According to HSE, PdBrCl [P21/c] has a computed monolayer band gap of 2.63 eV.

According to HSE, an interstitial H atom in Sr6Y2Al4O15 [C2] has a (+1/-1) charge transition level above the VBM of 3.87 eV and a (+1/-1) charge transition level below the CBM of 1.85 eV.

At the r2SCAN+rVV10 level, PtSe2F [P-1] shows a χ (monolayer) of 5.71 eV, a layer thickness z_max − z_min from atomic coordinates of 5.49 Å, a d_interlayer (bulk) of 6.19 Å and a shortest interatomic distance between layers of 3.06 Å.

In the lab, CuNiSbS3 (P212121) shows a density of 4.966 g/cm³ (lapieite, calculated from X-ray cell). According to r²SCAN, lapieite (CuNiSbS3) has an energy above the convex hull of 0.0 meV atom⁻¹, a crystal binding energy relative to isolated atoms of 3.71 eV/atom, a crystal density of 5.02 g cm⁻³ and a formation energy with SOC of -0.385 eV/atom.

According to HSE, As on C's site next to N on C's site in C [Fd-3m] has an Eb for (As(C)-N(C))⁺² from As(C)⁺¹ + N(C)⁺¹ (positive if bound) of -0.63 eV, an Eb for (As(C)-N(C))⁺¹ from As(C)⁺¹ + N(C)⁰ (positive if bound) of 0.50 eV and an Eb for (As(C)-N(C))⁰ from As(C)⁺¹ + N(C)⁻¹ (positive if bound) of 2.15 eV.

According to r2SCAN with HSE06 band edges, a Cd antisite on the P site in CdSiP2 chalcopyrite (in the growth environment that most promotes this defect) has a formation energy (charge +2, Fermi level at VBM) of 0.75 eV, a formation energy (charge +1, Fermi level at VBM) of 1.09 eV, a formation energy (charge -1, Fermi level at VBM) of 3.92 eV and a formation energy (charge -2, Fermi level at VBM) of 6.36 eV.

At the r2SCAN with HSE06 band edges level, Cl substituting for O in tetragonal LiBO2 (in the growth environment that most promotes this defect) shows an energy of defect formation with the Fermi level at the gap centre of 3.90 eV.

According to r²SCAN, a neutral O vacancy in Sr4IrO6 [R-3c] (in the oxygen-rich limit) has an E_f of 4.21 eV.